- ZrCoNiZn in F-43m: DFT-r2SCAN magnetic moment per atom 0.00 μB/atom
- intermetallic TaFeRhGa in F-43m, No. 216: DFT-r2SCAN Fe spin moment magnitude (with SOC) 1.98 μB, Rh spin moment magnitude (with SOC) 0.15 μB
- barium copper zirconium selenide BaCu2ZrSe4 in I222, No. 23: r²SCAN+rVV10 energy separation between the two highest valence bands 1.12 eV
- intermetallic Ba2Ir2InSn3 in Cm, No. 8: DFT-r2SCAN reflectivity (450 nm) 40 %, reflectivity (550 nm) 42 %, reflectivity (633 nm) 48 %, reflectivity (650 nm) 49 %
- CrCl3 in C2/m: r²SCAN+U+rVV10 site-averaged Cr spin moment (incl. induced contributions) 3 μB
- Ag3TeS3 in P21/m, No. 11: DFT-r2SCAN interband contribution to ε2 at 3 eV 7.5, interband contribution to ε2 at 5 eV 5.7
- yttrium manganese cobalt phosphide YMnCoP2 in I-4m2, No. 119: DFT-r2SCAN Y 4d projected DOS at the Fermi level (states/eV per Y atom) 0.32, Mn 3d projected DOS at the Fermi level (states/eV per Mn atom) 0.71, Co 3d projected DOS at the Fermi level (states/eV per Co atom) 0.37, P 3p projected DOS at the Fermi level (states/eV per P atom) 0.087
- intermetallic Sr3Pd7In2 in R-3m, No. 166: DFT-r2SCAN shortest Pd–In bond length 2.70 Å, nearest-neighbour spacing d(Pd–Pd) 2.76 Å, shortest Sr–Pd bond length 3.25 Å, shortest Sr–In bond length 3.32 Å